DFT results

Crystal  Space group  System  Theory  Result
calcium magnesium zirconium nitride CaMg2Zr3N6  No. 164  -  r2SCAN  bulk modulus B 184 GPa
Ti-Re compound TiRe  No. 221  (110) surface plane  PBEsol  surface energy σ 3.01 J/m^2